Calculated properties

PET-OMat-S (machine-learned potential) gives a neutral Al monovacancy (14-fold site) in IrCuAl2 (Cmme) (32-atom supercell, referenced to the pure elements) an E_f of 2.38 eV.

r2SCAN+D3(BJ)-ATM predicts that a neutral Sb vacancy in double perovskite Cs2NaSbCl6 (Fm-3m) (40-atom cell, from the pure elements) has an E_f of 5.36 eV.